{"formula": "monoclinic CdMgNa₄Cl₈", "sg": "P2/m, monoclinic", "xc": "TPSS", "remark": "doubtful: it includes the strain energy of another functional's geometry", "energy of mixing from Na2CdCl4 and Na2MgCl4 in the Pbam structure [meV/atom]": 1.446}